## Cd6Rb (P-31m)
r2SCAN+rVV10 results
spin polarisation of the current, negative for the minority spin: 0.0 %
root-mean-square Fermi velocity: 11.67 10⁵ m/s
lowest plasma frequency of any direction: 1.11 eV
resistivity times mean free path: 21.5 10⁻¹⁶ Ω m²
resistivity times mean free path, along the best axis: 14.7 10⁻¹⁶ Ω m²
resistivity times mean free path, along the worst axis: 336.0 10⁻¹⁶ Ω m²

## AlTiOs2 (Fm-3m)
r2SCAN results
spin polarisation of the current, negative for the minority spin: 0.0 %
lowest plasma frequency of any direction: 4.80 eV
highest plasma frequency of any direction: 4.80 eV
resistivity times mean free path: 9.9 10⁻¹⁶ Ω m²
resistivity times mean free path, along the best axis: 9.9 10⁻¹⁶ Ω m²
resistivity times mean free path, along the worst axis: 9.9 10⁻¹⁶ Ω m²

## YCuGe (P63/mmc)
r2SCAN results
spin polarisation of the current, negative for the minority spin: 0.0 %
lowest plasma frequency of any direction: 1.75 eV
highest plasma frequency of any direction: 3.00 eV
resistivity times mean free path: 34.7 10⁻¹⁶ Ω m²
resistivity times mean free path, along the best axis: 28.1 10⁻¹⁶ Ω m²
resistivity times mean free path, along the worst axis: 64.8 10⁻¹⁶ Ω m²

## monoclinic niobium ditelluride
r2SCAN results
spin polarisation of the current, negative for the minority spin: 0.0 %
lowest plasma frequency of any direction: 1.20 eV
highest plasma frequency of any direction: 3.13 eV
resistivity times mean free path: 41.2 10⁻¹⁶ Ω m²
resistivity times mean free path, along the best axis: 20.9 10⁻¹⁶ Ω m²
resistivity times mean free path, along the worst axis: 103.4 10⁻¹⁶ Ω m²

## LaYSe4 (P4mm)
r2SCAN results
spin polarisation of the current, negative for the minority spin: 0.0 %
lowest plasma frequency of any direction: 0.21 eV
highest plasma frequency of any direction: 6.35 eV
resistivity times mean free path: 24.2 10⁻¹⁶ Ω m²
resistivity times mean free path, along the best axis: 16.1 10⁻¹⁶ Ω m²
root-mean-square Fermi velocity: 13.20 10⁵ m/s

## MnWP2 (P63/mmc)
r2SCAN results
spin polarisation of the current, negative for the minority spin: 0.0 %
lowest plasma frequency of any direction: 2.82 eV
highest plasma frequency of any direction: 3.09 eV
resistivity times mean free path: 19.5 10⁻¹⁶ Ω m²
resistivity times mean free path, along the best axis: 17.3 10⁻¹⁶ Ω m²
resistivity times mean free path, along the worst axis: 26.2 10⁻¹⁶ Ω m²

## Ta3Te2 (I4/mmm)
r2SCAN+rVV10 results
spin polarisation of the current, negative for the minority spin: 0.0 %
root-mean-square Fermi velocity: 5.98 10⁵ m/s
lowest plasma frequency of any direction: 1.76 eV
resistivity times mean free path: 17.0 10⁻¹⁶ Ω m²
resistivity times mean free path, along the best axis: 12.3 10⁻¹⁶ Ω m²
resistivity times mean free path, along the worst axis: 74.3 10⁻¹⁶ Ω m²

## Zr5FeSn2 (I4/mcm)
r2SCAN+rVV10 results
spin polarisation of the current, negative for the minority spin: -26 %
root-mean-square Fermi velocity: 2.68 10⁵ m/s
lowest plasma frequency of any direction: 1.62 eV
resistivity times mean free path: 23.1 10⁻¹⁶ Ω m²
resistivity times mean free path, along the best axis: 11.6 10⁻¹⁶ Ω m²
resistivity times mean free path, along the worst axis: 45.9 10⁻¹⁶ Ω m²

## ThOs2 (Fd-3m)
r2SCAN results
spin polarisation of the current, negative for the minority spin: 0.0 %
lowest plasma frequency of any direction: 2.69 eV
highest plasma frequency of any direction: 2.69 eV
resistivity times mean free path: 19.1 10⁻¹⁶ Ω m²
resistivity times mean free path, along the best axis: 19.1 10⁻¹⁶ Ω m²
resistivity times mean free path, along the worst axis: 19.1 10⁻¹⁶ Ω m²

## 211 MAX phase AlTa2C
r2SCAN+rVV10 results
spin polarisation of the current, negative for the minority spin: 0.0 %
root-mean-square Fermi velocity: 6.71 10⁵ m/s
lowest plasma frequency of any direction: 2.45 eV
resistivity times mean free path: 13.9 10⁻¹⁶ Ω m²
resistivity times mean free path, along the best axis: 10.2 10⁻¹⁶ Ω m²
resistivity times mean free path, along the worst axis: 49.5 10⁻¹⁶ Ω m²

## IrNi2V (Pmmn)
r2SCAN results
spin polarisation of the current, negative for the minority spin: 27 %
lowest plasma frequency of any direction: 1.75 eV
highest plasma frequency of any direction: 2.97 eV
resistivity times mean free path: 17.7 10⁻¹⁶ Ω m²
resistivity times mean free path, along the best axis: 13.8 10⁻¹⁶ Ω m²
resistivity times mean free path, along the worst axis: 35.4 10⁻¹⁶ Ω m²

## GaPtLi2 (F-43m)
r2SCAN results
spin polarisation of the current, negative for the minority spin: 0.0 %
lowest plasma frequency of any direction: 7.58 eV
highest plasma frequency of any direction: 7.58 eV
resistivity times mean free path: 8.6 10⁻¹⁶ Ω m²
resistivity times mean free path, along the best axis: 8.6 10⁻¹⁶ Ω m²
resistivity times mean free path, along the worst axis: 8.6 10⁻¹⁶ Ω m²

## BaGe3 (P63/mmc)
r2SCAN+rVV10 results
spin polarisation of the current, negative for the minority spin: 0.0 %
root-mean-square Fermi velocity: 10.71 10⁵ m/s
lowest plasma frequency of any direction: 2.58 eV
resistivity times mean free path: 17.8 10⁻¹⁶ Ω m²
resistivity times mean free path, along the best axis: 8.0 10⁻¹⁶ Ω m²
resistivity times mean free path, along the worst axis: 45.3 10⁻¹⁶ Ω m²

## Lu3Sn2Ge3 (Cmcm)
r2SCAN+rVV10 results
spin polarisation of the current, negative for the minority spin: 0.0 %
root-mean-square Fermi velocity: 5.48 10⁵ m/s
lowest plasma frequency of any direction: 1.70 eV
resistivity times mean free path: 20.7 10⁻¹⁶ Ω m²
resistivity times mean free path, along the best axis: 11.6 10⁻¹⁶ Ω m²
resistivity times mean free path, along the worst axis: 72.3 10⁻¹⁶ Ω m²

## Ga3Rh (P42/mnm)
r2SCAN+D4 results
spin polarisation of the current, negative for the minority spin: 0.0 %
root-mean-square Fermi velocity: 3.83 10⁵ m/s
lowest plasma frequency of any direction: 1.46 eV
highest plasma frequency: 2.24 eV
resistivity times mean free path: 63.7 10⁻¹⁶ Ω m²
resistivity times mean free path, along the best axis: 41.2 10⁻¹⁶ Ω m²

## CaC2-type yttrium dicarbide
r2SCAN+rVV10 results
spin polarisation of the current, negative for the minority spin: 0.0 %
root-mean-square Fermi velocity: 10.04 10⁵ m/s
lowest plasma frequency of any direction: 6.43 eV
resistivity times mean free path: 10.9 10⁻¹⁶ Ω m²
resistivity times mean free path, along the best axis: 8.9 10⁻¹⁶ Ω m²
resistivity times mean free path, along the worst axis: 12.3 10⁻¹⁶ Ω m²

## ZnPd5Se (P4/mmm)
r2SCAN+rVV10 results
spin polarisation of the current, negative for the minority spin: 0.0 %
root-mean-square Fermi velocity: 4.72 10⁵ m/s
lowest plasma frequency of any direction: 2.60 eV
resistivity times mean free path: 29.4 10⁻¹⁶ Ω m²
resistivity times mean free path, along the best axis: 22.0 10⁻¹⁶ Ω m²
resistivity times mean free path, along the worst axis: 35.5 10⁻¹⁶ Ω m²

## Pb2Pt3Se2 (Cmcm)
r2SCAN+rVV10 results
spin polarisation of the current, negative for the minority spin: 0.0 %
root-mean-square Fermi velocity: 4.87 10⁵ m/s
lowest plasma frequency of any direction: 1.96 eV
resistivity times mean free path: 46.7 10⁻¹⁶ Ω m²
resistivity times mean free path, along the best axis: 31.6 10⁻¹⁶ Ω m²
resistivity times mean free path, along the worst axis: 63.8 10⁻¹⁶ Ω m²

## YSi3 (I4/mmm)
r2SCAN results
spin polarisation of the current, negative for the minority spin: 0.0 %
lowest plasma frequency of any direction: 3.63 eV
highest plasma frequency of any direction: 4.37 eV
resistivity times mean free path: 18.0 10⁻¹⁶ Ω m²
resistivity times mean free path, along the best axis: 16.4 10⁻¹⁶ Ω m²
resistivity times mean free path, along the worst axis: 22.5 10⁻¹⁶ Ω m²

## WMnP (Pnma)
r2SCAN results
spin polarisation of the current, negative for the minority spin: 0.0 %
lowest plasma frequency of any direction: 2.14 eV
highest plasma frequency of any direction: 2.95 eV
resistivity times mean free path: 21.3 10⁻¹⁶ Ω m²
resistivity times mean free path, along the best axis: 18.1 10⁻¹⁶ Ω m²
resistivity times mean free path, along the worst axis: 29.7 10⁻¹⁶ Ω m²

## Ag4KAs2 (R-3m)
r2SCAN+rVV10 results
spin polarisation of the current, negative for the minority spin: 0.0 %
root-mean-square Fermi velocity: 6.53 10⁵ m/s
lowest plasma frequency of any direction: 0.60 eV
resistivity times mean free path: 25.5 10⁻¹⁶ Ω m²
resistivity times mean free path, along the best axis: 17.2 10⁻¹⁶ Ω m²
resistivity times mean free path, along the worst axis: 880.3 10⁻¹⁶ Ω m²

## Ni2CaP2 (I4/mmm)
r2SCAN results
spin polarisation of the current, negative for the minority spin: 0.0 %

## ScAgGe (P63mc)
r2SCAN results
spin polarisation of the current, negative for the minority spin: 0.0 %

## NaCu4As2 (R-3m)
r2SCAN results
spin polarisation of the current, negative for the minority spin: 0.0 %
lowest plasma frequency of any direction: 0.68 eV
highest plasma frequency of any direction: 5.08 eV
resistivity times mean free path: 19.3 10⁻¹⁶ Ω m²
resistivity times mean free path, along the best axis: 13.0 10⁻¹⁶ Ω m²
resistivity times mean free path, along the worst axis: 512.2 10⁻¹⁶ Ω m²

## Pt2PaTh (P21/c)
PBEsol results
spin polarisation of the current, negative for the minority spin: 0.0 %

## Ga7Rb (R-3m)
r2SCAN results
spin polarisation of the current, negative for the minority spin: 0.0 %
lowest plasma frequency of any direction: 0.83 eV
highest plasma frequency of any direction: 3.01 eV
resistivity times mean free path: 50.2 10⁻¹⁶ Ω m²
resistivity times mean free path, along the best axis: 35.9 10⁻¹⁶ Ω m²
resistivity times mean free path, along the worst axis: 247.2 10⁻¹⁶ Ω m²

## CsP2 (Cmcm)
r2SCAN+rVV10 results
spin polarisation of the current, negative for the minority spin: 0.0 %
root-mean-square Fermi velocity: 6.06 10⁵ m/s
lowest plasma frequency of any direction: 0.27 eV
resistivity times mean free path: 65.5 10⁻¹⁶ Ω m²
resistivity times mean free path, along the best axis: 24.4 10⁻¹⁶ Ω m²
highest plasma frequency: 3.53 eV

## Nb5TaTe4 (P4/mmm)
r2SCAN+rVV10 results
spin polarisation of the current, negative for the minority spin: 0.0 %
root-mean-square Fermi velocity: 5.63 10⁵ m/s
lowest plasma frequency of any direction: 1.36 eV
resistivity times mean free path: 17.5 10⁻¹⁶ Ω m²
resistivity times mean free path, along the best axis: 12.3 10⁻¹⁶ Ω m²
resistivity times mean free path, along the worst axis: 122.9 10⁻¹⁶ Ω m²

## YAg4 (I4/m)
r2SCAN results
spin polarisation of the current, negative for the minority spin: 0.0 %

## OsTa (P4/mmm)
r2SCAN results
spin polarisation of the current, negative for the minority spin: 0.0 %
lowest plasma frequency of any direction: 6.95 eV
highest plasma frequency of any direction: 7.32 eV
resistivity times mean free path: 6.4 10⁻¹⁶ Ω m²
resistivity times mean free path, along the best axis: 5.3 10⁻¹⁶ Ω m²
resistivity times mean free path, along the worst axis: 7.1 10⁻¹⁶ Ω m²

## LaRhGe3 (I4mm)
r2SCAN results
spin polarisation of the current, negative for the minority spin: 0.0 %

## A15 V3Ir (Pm-3n)
r2SCAN results
spin polarisation of the current, negative for the minority spin: 0.0 %
lowest plasma frequency of any direction: 3.93 eV
highest plasma frequency of any direction: 3.93 eV
resistivity times mean free path: 14.1 10⁻¹⁶ Ω m²
resistivity times mean free path, along the best axis: 14.1 10⁻¹⁶ Ω m²
resistivity times mean free path, along the worst axis: 14.1 10⁻¹⁶ Ω m²